First-principles data

We ran MACE-MPA-0 (machine-learned potential) on La<sub>5</sub>YAu<sub>4</sub>Ag<sub>2</sub> in I4mm, tetragonal and found that its bulk modulus is 59 GPa.
We ran SevenNet-0 (machine-learned potential) on Mg<sub>3</sub>ZnS<sub>3</sub>Te in Pm, monoclinic and found that its bulk modulus is 47 GPa.
When SrCaNCl in R3m, rhombohedral is calculated with DFT (PBEsol), the bulk modulus is 58 GPa.
When Ge<sub>4</sub>SSe<sub>2</sub>Te in Cmmm, orthorhombic is calculated with DFT (PBEsol), the bulk modulus is 64 GPa.
When Ag<sub>2</sub>InGaO<sub>4</sub> in Pnnm, orthorhombic is calculated with DFT (PBEsol), the bulk modulus is 138 GPa.
We ran DFT (PBEsol) on SrPtBi<sub>2</sub> in Cmmm, orthorhombic and found that its bulk modulus is 53 GPa.
We ran DFT (r2SCAN) on Lu<sub>4</sub>P<sub>3</sub>Sb in Cmmm, orthorhombic and found that its bulk modulus is 86 GPa.
When Mg2LaYZn4In2 in C222 is calculated with hybrid DFT (HSE06), the bulk modulus is 61 GPa.